Calculated properties

HSE06 on r2SCAN geometries predicts that rhombohedral Li1 O3 Ta1 (R3c, No. 161) (LiNbO3-type, uniaxial strain perpendicular to (10-10), lateral lattice parameters fixed) (remark: not checked against measurements) has a theoretical strength in uniaxial strain estimated at the r2SCAN peak-stress strain of 11.0 GPa.
scalar-relativistic r2SCAN predicts that an isolated pair of neutral N and Xe atoms (lowest electronic state found, relative to the separate atoms) (remark: not checked against measurements) has an interaction energy at a separation of 0.2 Å of 7024.4 eV, an interaction energy at a separation of 0.25 Å of 4339.7 eV, an interaction energy at a separation of 0.3 Å of 2861.5 eV, an interaction energy at a separation of 0.35 Å of 1996.2 eV, an interaction energy at a separation of 0.4 Å of 1444.6 eV and an interaction energy at a separation of 0.45 Å of 1062.2 eV.
r2SCAN ΔSCF gives N(O) in monoclinic Ga1 In1 O4 Zn1 (P2/m, No. 10) (Ga and Zn ordered in rows, charge -1, on the O site with 2 Ga at 1.90 Å and 2 Zn at 1.99 to 2.34 Å, atom: O with 2 Ga at 1.83 to 2.35 Å and 2 Zn at 1.93 to 2.01 Å, 2.8 Å from the defect) (remark: such values missed their lab check) an O 1s BE shift referenced to the same crystallographic site in the pristine host of -0.92 eV, an O 1s binding energy minus its site-averaged value in the defect-free lattice of -0.84 eV, an O 1s BE shift due to initial-state effects, relative to the same lattice site in the pristine bulk of -0.90 eV and a screening contribution to the O 1s binding-energy shift with respect to the corresponding site in the pristine crystal of -0.02 eV.
DFT-r2SCAN predicts that tetragonal Au2 Si2 Sr1 (I4/mmm, No. 139) (at the r2SCAN equilibrium geometry) has a ρ₀λ product along a (constant mean free path approximation) of 15.6 ×10⁻¹⁶ Ω m², a (ρ₀λ)_c, constant mean free path of 12.2 ×10⁻¹⁶ Ω m² and a ρ×λ figure of merit (constant mean free path, from the isotropic average of the conductivity tensor) of 14.2 ×10⁻¹⁶ Ω m².
transition-state theory on HSE06-D3(BJ)//r2SCAN+rVV10 gives the reaction SiHCl3(g) → SiHCl2* + Cl* (dissociative adsorption; SiHCl2 goes to the Ge atom and Cl to the Si atom) at two bonded surface atoms (bare Si and bare Ge) on Si(110) with H termination away from the reaction site (1.25 nm² surface cell) (remark: r2SCAN+rVV10 missed its lab check on barriers) a log10(rate/s⁻¹) per free site from the gas at 1 Torr, 400 °C of 2.0, a log10(rate/s⁻¹) per free site from the gas at 1 Torr, 600 °C of 1.8, a log10(rate/s⁻¹) per free site from the gas at 1 Torr, 800 °C of 1.7, a log10(rate/s⁻¹) per free site from the gas at 1 Torr, 1000 °C of 1.7, a log10 of the rate constant in s⁻¹ from the adsorbed state at 400 °C of 9.5 and a log10 of the rate constant in s⁻¹ from the adsorbed state at 600 °C of 10.0.
r2SCAN+rVV10//rev-vdW-DF2 predicts that RuO3(OH)* on Ru(10-15) (remark: the same calculation in rev-vdW-DF2 missed its lab check) has a formation energy E_f with respect to solid ruthenium and gaseous H2O and H2 of -0.79 eV.
rev-vdW-DF2 predicts that Mo_3 on ML 1T-HfS2 (unreacted on the surface) (remark: the same calculation in r2SCAN+rVV10 missed its lab check; rests on an intact structure that is metastable against reacting with the surface) has an energy of the heaped or upright form less the flat-lying form of -0.28 eV.
a collision-limit estimate on ωB97M(2)//PBE0-D3(BJ) with Lindemann falloff gives the gas-phase reaction Al(N(CH3)2)2(iPr-amd) → Al(CH3CH(CH3)NC(CH3)NCHCH3)(N(CH3)2)2 + CH3 (iPr-amd: N,N'-diisopropylacetamidinate) (remark: not checked against measurements) a log10 of an upper bound on the rate constant in s⁻¹ at 300 °C, in 100 Pa of N2 of -10.8.
DFT-r2SCAN predicts that a Zn atom (bonded to 4 O; 3.57 Å from the defect) at an O vacancy holding two H (charge +2; as one H on metal and a hydroxyl; the missing O was bonded to 2 In and 1 Ga; nearest metals Ga at 1.7 Å, In at 2.1 Å, Zn at 3.2 Å, In at 3.3 Å and Zn at 3.4 Å) in amorphous phase of In-Ga-Zn-O with 5:1:6 cation stoichiometry (remark: such values missed their lab check; a learned potential made the glass) has a zinc-67 quadrupolar coupling C_Q of -18.1 MHz and a quadrupole asymmetry parameter η of 0.30.
BEEF-vdW on rescaled rev-vdW-DF2 geometries gives atomic carbon incorporated interstitially just below the (110)-oriented Nb surface (1.6 carbon atoms per nm², in the most stable of the sites lying 2.15 to 4.3 Å under the surface) (remark: the same calculation in rev-vdW-DF2 missed its lab check on pure metals) a carbon absorption energy from CH4 gas with release of 2 H2 to the gas phase (positive = endothermic) of 0.37 eV and an energy relative to the adsorbed state C* of -0.06 eV.
ωB97M-V//r2SCAN+rVV10 gives the reaction Al(C2H5)2* + F* + C2H6(g) → Al(C2H5)3* + HF(g) at a top Al atom (originally bonded to 3 O and 3 F) on fluorinated α-phase Al2O3(0001) with 15.3 F per square nanometre (1.37 nm² surface cell) (remark: not checked against measurements) a reaction energy for uptake of the ligand of 3.14 eV.
PBEsol (partly with r2SCAN force constants) + T-matrix and Boltzmann transport predicts that F(O) in bixbyite In2O3 (Ia-3, No. 206) (defects of charge +1 at 1 × 10²⁰ cm⁻³, no scattering by free electrons or holes) (remark: the same calculation in r2SCAN missed its lab check on dopants that give free carriers; the defect's scattering is probably a little low; the change in the bonds probably reaches beyond the atoms calculated) has a κ_lat(200 K) of 21.2 W m-1 K-1, a κ_lat(400 K) of 9.02 W m-1 K-1 and a κ_lat(600 K) of 5.99 W m-1 K-1.
rev-vdW-DF2//r2SCAN+rVV10 gives the etch step *WOCl + *Cl → WOCl2(g) (the W is an adatom, and takes Cl from the terrace) on W(110) with 5.3×10¹⁴ Cl/cm² on its terrace (1.13 nm² surface cell) (remark: not checked against measurements; the open-shell product is less sure) a max_(i<j) (Ej − Ei) along the reaction path, including desorption of 5.38 eV.
PBE0-D3(BJ)//ωB97X-D3(BJ) gives the gas-phase silylation Si(CH3)3(N(CH3)2) + Si2H6 → CH3Si(CH3)2SiH3 + SiH3N(CH3)2 (remark: not checked against measurements) a ΔH_rxn at 298 K of 13.9 kJ mol⁻¹.
ωB97X-D3(BJ) predicts that gaseous SiH2(SMe2)⁻ (doublet, in loosely held pieces, anion of: (dimethyl sulfide)dihydridosilicon) has a minimum Si-H distance of 1.547 Å and a d(Si–S) of 4.760 Å.
a collision-limit estimate on r2SCAN-D4//PBE0-D3(BJ) gives the gas-phase reaction Hf(OMe)3(SH) → Hf(OMe)3 + SH (remark: not checked against measurements) a log10 of an upper bound on the high-pressure rate constant in s⁻¹ at 200 °C of -23.8, a log10 of an upper bound on the high-pressure rate constant in s⁻¹ at 300 °C of -16.3 and a log10 of an upper bound on the high-pressure rate constant in s⁻¹ at 400 °C of -11.0.
r2SCAN+rVV10 predicts that Pca2_1 HfO2:Zr (25% of cation sites) with the dopants placed in successive adjacent cation planes perpendicular to the polar phase's c axis (relaxed lattice, Hf24Zr8O64 simulation cell) has a mean static dielectric constant at fixed strain of 21.9, a low-frequency dielectric constant along [100], the long axis, at constant strain of 19.4, a constant-strain static dielectric constant, b-axis component of 23.8 and a clamped static relative permittivity along the polar axis c of 22.4.
ωB97M-V/C-PCM//B3LYP-D4 predicts that Si–C bond cleavage in the SiC or SiCO cluster model Si(CH2SiH3)F2-CH2SiH3 by HF2⁻ in aqueous solution (3 additional explicit water molecules, 1 M etchant, associative mechanism) (remark: this method missed its lab check) has a free energy of the pre-reaction complex with respect to the isolated reactants at 25 °C of 36.5 kJ mol⁻¹, a ΔG_TS1 relative to the sum of the isolated reactants (Si–F bond making, T = 25 °C) of 46.4 kJ mol⁻¹, a free energy of the adduct intermediate relative to the isolated reactants at 25 °C of 25.2 kJ mol⁻¹, a relative free energy of TS2 at 25 °C (Si-C cleavage and H transfer, separated reactants taken as zero) of 148.2 kJ mol⁻¹ and a ΔG(separated reactants → product complex) at 25 °C of -85.1 kJ mol⁻¹.
CCSD(T)//ωB97X-D3(BJ) gives ion-pair production in the gas phase (e + WO2H → WO2⁺ + H⁻ + e) (remark: not checked against measurements; some of this molecule's thresholds have a large triples correction) a thermochemical onset at 0 K of 11.20 eV.
B2GP-PLYP-D3(BJ)//ωB97X-D3(BJ) gives the gas-phase dissociative ionization e⁻ + Zr(OMe)4(CO) → Zr(OMe)3(CO)⁺ + OCH3 + 2 e⁻ (remark: not checked against measurements) a thermochemical onset at 0 K of 9.80 eV.
RPBE//rev-vdW-DF2 predicts that the splitting of surface-bound MoO(OH)Cl2 into surface-bound Mo(OH)Cl2 and one oxygen adatom on the (001) face of beta-Mo2N terminated by molybdenum and nitrogen (remark: this method puts whole depositions too far uphill) has a ΔE_rxn (species adsorbed separately) of 1.12 eV.
DFT-r2SCAN gives SrPd2Si2 (I4/mmm) (r2SCAN structure) a ballistic conductance per unit area across the (001) plane of 0.623 ×10¹⁵ S/m², a ballistic conductance per unit area across the (100) plane of 0.693 ×10¹⁵ S/m², a ballistic conductance per unit area across the (110) plane of 0.669 ×10¹⁵ S/m², a ballistic conductance per unit area across the (101) plane of 0.696 ×10¹⁵ S/m² and a ballistic conductance per unit area across the (111) plane of 0.684 ×10¹⁵ S/m².
ωB97M-V/C-PCM//B3LYP-D4 predicts that splitting of Si(CH3)2(OH)–OSiH3 (a cluster mimicking low-k organosilica) at the Si–O bond by HF and H3O⁺ acting together in water (adduct-free direct pathway, 1 M etchant as a preformed complex, 3 added explicit waters) (remark: this method missed its lab check) has a free energy of the pre-reaction complex with respect to the isolated reactants at 25 °C of 23.7 kJ mol⁻¹, a free-energy barrier from the separated reactants at 25 °C for forming Si–F and breaking Si–O with 3 H transfers of 91.4 kJ mol⁻¹ and a ΔG(separated reactants → product complex) at 25 °C of 10.4 kJ mol⁻¹.
B2GP-PLYP-D3(BJ)//ωB97X-D3(BJ) predicts that the Cr(PF3)2⁻ + PF3 channel of dissociative attachment to Cr(PF3)3 in the gas phase (remark: not checked against measurements; a ground state's spin is unsure) has a thermochemical onset at 0 K of -0.20 eV.
transition-state theory on ωB97M-V//r2SCAN+rVV10 predicts that SiHCl3 adsorbed on NH2/NH-terminated amorphous Si3N4 (4.3 NH2/nm², 4.3 NH/nm²) (1.16 nm² supercell) (remark: not checked against measurements; includes a surface proton's move; one patch of a glass that a learned potential made; the slab has a lower form) has an Arrhenius parameter Ea of molecular desorption at 250 °C of 0.83 eV, a log10 of the molecular desorption rate constant in s⁻¹ at 150 °C of 8.1, a log10 of the molecular desorption rate constant in s⁻¹ at 250 °C of 10.0, a log10 of the molecular desorption rate constant in s⁻¹ at 350 °C of 11.3 and a log10 of the molecular desorption rate constant in s⁻¹ at 450 °C of 12.2.
PBEsol on rescaled r2SCAN geometries predicts that H(i) in orthorhombic Ni1 Si1 (Pnma, No. 62) (alternative low-energy configuration, H coordinated to 2 Ni and 2 Si, 1.58 Å from the closest Ni site of the defect-free lattice) (remark: not checked against measurements) has an E − E_ref (no ZPE, ref. = most stable site in r2SCAN, with H adjacent to 3 Ni + 2 Si) of 0.26 eV.
transition-state theory on r2SCAN+rVV10 predicts that the reaction O-H* + MoO2Cl2 → O-MoO2Cl* + HCl at a full inhibitor layer of pivalic acid (bound by tBuCOOH + OH* → C5H9O2* + H2O; 2.8 per nm²) on amorphous SiO2 film surface with an areal OH density of 4.1/nm² (cell footprint 1.45 nm², gas pressure set to 10 Pa) (remark: not checked against measurements; one patch of a glass that a learned potential made; the slab has a lower form; with estimated vibrations) has a log10 of the net rate per site in s⁻¹ at 250 °C, ignoring competing reactions of -0.8, a log10 of the net rate per site in s⁻¹ at 400 °C, ignoring competing reactions of -0.8 and a log10 of the net rate per site in s⁻¹ at 550 °C, ignoring competing reactions of -0.7.
RPBE//rev-vdW-DF2 gives the elementary step CH3CC* + * → CH2CC* + H* on Al3Ta(110) with Al termination (remark: not checked against measurements) a ΔE_rxn (species adsorbed separately) of 0.75 eV.
RPBE predicts that hexagonal Be2 Zr1 (P6/mmm, No. 191) (remark: not checked against measurements; the lattice has imaginary phonons at 295 K in one or more functionals) has a ballistic conductance per unit area across the (0001) plane of 0.925 ×10¹⁵ S/m², a ballistic conductance per unit area across the (10-10) plane of 0.623 ×10¹⁵ S/m², a ballistic conductance per unit area across the (11-20) plane of 0.644 ×10¹⁵ S/m², a ballistic conductance per unit area across the (10-11) plane of 0.818 ×10¹⁵ S/m² and a ⟨G/A⟩ in the ballistic limit, averaged over all plane normals of 0.753 ×10¹⁵ S/m².
DFT-r2SCAN gives a Si dangling bond (backed by two N and one O) with added F near the interface of Si4O5N2 on Si(001) (1.9 Å into the a-Si4O5N2 from interface 1) (remark: one site in one model; the site was built around H, so may be tight; a lower structure may be missing; not checked against measurements) a ΔE_pass (molecular F2 reference, EF at Si midgap, negative if exothermic) of -5.67 eV and a ΔE_pass (from HF, 1/2 H2 released, EF at Si midgap, negative if exothermic) of -2.85 eV.
B2GP-PLYP-D3(BJ)//ωB97X-D3(BJ) predicts that the gas-phase dissociative ionization e⁻ + GaMe2(CH2Ph) → GaMe(CH2Ph)⁺ + CH3 + 2 e⁻ (remark: not checked against measurements) has a thermochemical onset at 0 K of 8.88 eV.
r2SCAN with a full core hole predicts that an O atom (neighbours Zn at 1.96 Å (which has 4 O), In at 2.18 Å (6 O), In at 2.26 Å (6 O), In at 2.38 Å (6 O); 3.27 Å from the defect) at an O vacancy (charge 0; the missing O was bonded to 1 In and 3 Zn; nearest metals Zn at 1.8 Å, Zn at 1.8 Å, Zn at 1.8 Å, In at 2.2 Å and Zn at 3.1 Å) in amorphous oxide of In and Zn in the atomic ratio 1:3 (1 eV broadening, energies calibrated against the measured ZnO peak) (remark: such values missed their lab check; a learned potential made the glass; includes a lasting rearrangement of the glass) has a leading-edge position of the O K-edge XAS at σ_abs = 0.25 Mb of 531.05 eV, a normalized first moment of the O K-edge XAS spectrum over 528–548 eV of 538.15 eV, a X-ray absorption peak energy Ep (O K edge, 1st of 2 peaks) of 532.5 eV and a position of the 2nd of 2 oxygen K-edge absorption peaks of 537.8 eV.